Calculated properties

| crystal | space group | method | result |
|---|---|---|---|
| Ir3CoCa2Ge4 | P-4m2, tetragonal | r2SCAN meta-GGA | occupation n_3d per Co atom 8.0; Co 3d-band center vs. EF (occupied states) -1.59 eV; occupation n_5d per Ir atom 8.2; Ir 5d-band center vs. EF (occupied states) -3.14 eV; occupation n_4s per Ge atom 1.5; Ge 4s-band center vs. EF (occupied states) -9.47 eV |
| CrIn2YS6 | R3, rhombohedral | r2SCAN meta-GGA | occupation n_3p per S atom 4.7; occupied S 3p band center relative to the valence band maximum -2.04 eV |
| Au4InBiSb2 | I4/mmm | r2SCAN meta-GGA | occupation n_5p per Sb atom 3.4; Sb 5p-band center vs. EF (occupied states) -3.33 eV |
| In2ZnCoLa6 | R-3, rhombohedral | r2SCAN meta-GGA | occupation n_3d per Zn atom 9.9; Zn 3d-band center vs. EF (occupied states) -7.01 eV; occupation n_5s per In atom 1.2; In 5s-band center vs. EF (occupied states) -5.55 eV; occupation n_5p per In atom 2.2; In 5p-band center vs. EF (occupied states) -1.51 eV |